Calculated properties

Q: What does DFT (r2SCAN) give for the (0 1 0) facet of CoNi<sub>3</sub>Pd<sub>3</sub> (space group Imm2) (8.9 Å thick film)?
A: The magnetization M is 0.8 μB per atom.

Task: estimate the DFT-PBEsol result for the (1 1 0) facet of Co<sub>2</sub>Si (space group Pnma) (4.4 Å thick film).
Answer: magnetization M 0.6 μB per atom

Q: What does HISS give for FeMnNi<sub>3</sub>Pd<sub>2</sub>Pt (space group Pm) (remark: doubtful: the cell isn't fully relaxed)?
A: The magnetization M is 1.4 μB per atom.

Task: estimate the r²SCAN+rVV10 result for Ag<sub>2</sub>Co<sub>2</sub>O<sub>6</sub>Te (space group C2/m).
Answer: magnetization M 0.5 μB per atom